Calculated properties

According to r2SCAN meta-GGA, a vacancy of S next to interstitial H in 2H-MoS2 in P63/mmc has an Eb for (V_S–H_i)^{+} formed from V_S^{0} + H_i^{+} (> 0 is attractive) of 1.28 eV, an Eb for (V_S–H_i)^{0} formed from V_S^{-} + H_i^{+} (> 0 is attractive) of 1.92 eV and an Eb for (V_S–H_i)^{-} formed from V_S^{-} + H_i^{0} (> 0 is attractive) of 2.08 eV. At the HSE06 hybrid DFT level, C at the N position in Al11O15N in P1, #1 shows a (3+/2+) level relative to the valence band maximum of 0.22 eV, a (3+/2+) level's depth below the conduction band minimum of 5.73 eV, a (2+/+) level relative to the valence band maximum of 1.30 eV, a (2+/+) level's depth below the conduction band minimum of 4.65 eV, a (+/0) level relative to the valence band maximum of 1.67 eV and a (+/0) level's depth below the conduction band minimum of 4.29 eV. According to HSE06 hybrid DFT, F at the Se position in CuTiPSe5 in P-1, #2 (Wyckoff site 2i, x = 0.28, y = 0.44, z = 0.67) has a (+/0) level relative to the valence band maximum of 0.52 eV, a (+/0) level's depth below the conduction band minimum of 0.42 eV, a (0/-) level relative to the valence band maximum of 0.75 eV and a (0/-) level's depth below the conduction band minimum of 0.19 eV. At the r2SCAN meta-GGA level, the (010) surface of double perovskite Sr2GdRuO6 (O-terminated, with O and Sr beneath) shows a μ_loc (topmost Ru atoms) of 1.37 μB and a μ_loc (topmost Gd atoms) of 6.73 μB. According to r2SCAN meta-GGA, B on Si's site next to a vacancy of Si in diamond cubic Si in Fd-3m has a lowest energy found at a separation of 3.85 Å relative to the nearest-neighbor pair (charge state -1) of 0.05 eV, a lowest energy found at a separation of 4.52 Å relative to the nearest-neighbor pair (charge state -1) of 0.19 eV and a lowest energy found at a separation of 5.45 Å relative to the nearest-neighbor pair (charge state -1) of 0.18 eV. According to r²SCAN+rVV10 with HSE06 band edges, interstitial H in sulvanite-type copper tantalum telluride has an emission linewidth at 300 K for hole capture by the -1 charge state of 0.20 eV. At the r2SCAN meta-GGA level, the (010) surface of LaPdAl4 in Cmcm, #63 (terminated by a half-occupied layer of Al, with Al beneath) shows an E_surf of 1.2 J/m². At the r2SCAN meta-GGA level, Li on Zn's site next to Na on Zn's site in wurtzite ZnO in P63mc shows a lowest energy found at a separation of 4.56 Å relative to the nearest-neighbor pair (charge state -2) of -0.21 eV. At the HSE06 hybrid DFT level, a randomly substituted solid solution of LaxY1−xNbO4 (x = 0.25) in C2/c, #15 shows an Ec(k ≈ (0.11, 0.01, 0.38)) − E_VBM of 5.28 eV, an Ec(k ≈ (0.01, 0, 0.31)) − E_VBM of 5.37 eV and an Ec(k ≈ (0.8, 0, −0.34)) − E_VBM of 5.50 eV. According to HSE06 hybrid DFT, the (001) surface of Al7BN8 in Cm (ending in AlBN2 over Al2N2, from the bulk band edges) has an electron affinity of 1.9 eV. At the r²SCAN with HSE06 band edges level, Se at the Te position in CoGeTe in Pbca, #61 (in the growth environment that most promotes this defect) shows an E_form (EF at midgap) of 0.24 eV. According to r²SCAN+rVV10 with HSE06 band edges, a Te antisite on the Bi site in BiSbTe3 in R3m, #160 (in the growth environment that most promotes this defect) has a formation energy at the VBM for charge state +1 of 0.25 eV and a formation energy at the VBM for charge state -1 of 1.01 eV. At the DD-RSH-CAM level, Cl at the O position in H-type lanthanum disilicate (Wyckoff site 2i, x = 0.06, y = 0.98, z = 0.15) shows a (+/-) level relative to the valence band maximum of 6.10 eV and a (+/-) level's depth below the conduction band minimum of 2.45 eV. In experiments on Ni (Fm-3m), the activation energy of diffusion is 279 kJ/mol, or 2.89 eV (for Ag). At the r2SCAN meta-GGA level, Ag migration by the vacancy mechanism in Ni in Fm-3m (fcc, on Ni's site, paired with a vacancy of Ni) shows a 3D migration barrier of 1.28 eV, a peak energy of the highest guest-atom jump of 0.82 eV, a diffusivity activation energy EA of 2.54 eV, a formation energy ΔEf per vacancy of 1.52 eV and a binding energy of the solute-vacancy pair (positive when bound) of 0.26 eV. At the r²SCAN with HSE06 band edges level, N at the O position in NbO(AsO4) in P4/n, #85 (Wyckoff site 8g, x = 0.05, y = 0.7, z = 0.77) (remark: further charges may be stable) shows an unpaired-spin count for q = +3 of 0.00, an unpaired-spin count for q = 0 of 1 and an unpaired-spin count for q = -1 of 0.00. According to r²SCAN+rVV10, ThTeSeI2 in C2/m, #12 has a monolayer electron affinity χ of 4.14 eV, a layer thickness z_max − z_min from atomic coordinates of 4.36 Å, a d_interlayer (bulk) of 7.03 Å and a shortest interatomic distance between layers of 3.66 Å. At the r²SCAN with HSE06 band edges level, a S antisite on the In site in normal spinel magnesium indium sulfide (in the growth environment that most promotes this defect) (remark: further charges may be stable) shows an E_form (EF at midgap) of 2.41 eV. According to r²SCAN with HSE06 band edges, a vacancy on the O sublattice in molybdenum(VI) oxide (MoO3) in P63/m, #176 (6h site at (0.01, 0.28, 0.25)) (remark: further charges may be stable) has an emission linewidth at 300 K for hole capture by the +1 charge state of 0.69 eV. According to HSE06 hybrid DFT, the (11-20) surface of C12H24INaO6 in R-3, #148 (terminated by a half-occupied layer of H6C2, with C beneath, from the bulk band edges) has an IP of 4.8 eV. At the r2SCAN meta-GGA level, a random alloy of Fe0.5Mo0.5 in Im-3m shows an average first-neighbour Fe–Fe interatomic distance of 2.57 Å, a mean Fe–Mo NN distance of 2.63 Å and an average first-neighbour Mo–Mo interatomic distance of 2.64 Å. At the HSE06 hybrid DFT level, P at the Si position in ekanite (Ca2ThSi8O20) shows a (+/-) level relative to the valence band maximum of 5.14 eV and a (+/-) level's depth below the conduction band minimum of 1.65 eV. According to r2SCAN meta-GGA, the (110) surface of Ce3Ga4Cl in I4/mcm, #140 (terminated by a half-occupied layer of Ce2Cl2, with Ce beneath) has a mean tensile surface stress (τ11 + τ22)/2 of 0.5 N/m. At the HSE06 hybrid DFT level, the (102) surface of lanthanum oxyorthosilicate (La2SiO5) in P21/c, #14 (terminated by 2 O, with O beneath, from the bulk band edges) shows an IP of 7.0 eV. According to r²SCAN+rVV10 with HSE06 band edges, a vacancy on the Zn sublattice in CdZnSe2 in Pmn21, #31 (remark: further charges may be stable) has a (-/2-) level relative to the valence band maximum of 0.81 eV and a (-/2-) level's depth below the conduction band minimum of 1.04 eV. At the r2SCAN meta-GGA level, the (001) surface of tantalum metal (Ta) in P-421m, #113 (terminated by a half-occupied layer of Ta, with 11 Ta beneath) shows a change in distance of the outermost Ta atoms from the slab midplane on relaxation of -0.14 Å. At the r2SCAN meta-GGA level, a randomly substituted solid solution of MnAl1−xGax (x = 0.75) in P4/mmm, #123 shows an enthalpy of formation of -0.3 eV per atom. According to r²SCAN+rVV10, the (130) surface of hafnium triselenide (HfSe3) in Cmcm, #63 (Se-terminated, with Se and HfSe beneath) has a change in distance of the outermost Se atoms from the slab midplane on relaxation of 0.02 Å. According to r2SCAN meta-GGA, a neutral vacancy on the Ta sublattice in TaNiGe in Pnma, #62 (μ_Ta at the Ta-rich limit) has a defect formation energy without geometry optimisation of 2.45 eV and a Δμ_tot of 0.0 μB. According to r²SCAN with HSE06 band edges, interstitial H in MgS in F-43m has a (+/-) level relative to the valence band maximum of 2.52 eV and a (+/-) level's depth below the conduction band minimum of 2.00 eV. According to r2SCAN meta-GGA, a neutral Ca vacancy in wollastonite (CaSiO3) in P-1 (site 2i at 0.03 0.25 0.01, Ca-rich) has a defect formation energy without geometry optimisation of 12.05 eV and a Δμ_tot of 2 μB. According to r²SCAN+U, a randomly substituted solid solution of Zn(VxRh1−x)2O4 (x = 0.75) in I41/a, #88 has an average sphere-integrated spin moment magnitude per V atom of 1.51 μB. According to r²SCAN+rVV10, bismuth(III) sulfide (Bi2S3) in C2/m, #12 has a nearest-neighbour Bi–S distance of 2.66 Å.